Calculated properties

When the aqueous species TaO(C3H2O4)(OH)3²⁻ (octahedral, singlet, ligand bound by 2 carboxyl O; ligand, in any protonation state: malonate) is calculated with B3LYP-D4/C-PCM with 12 explicit outer waters, the mean bond length from Ta to the ligand's carboxyl O is 2.162 Å, the mean bond length from Ta to oxo is 1.805 Å, the mean bond length from Ta to hydroxide is 2.004 Å, the number of hydrogen bonds donated to the outer waters is 3 and the number of hydrogen bonds accepted from the outer waters is 8.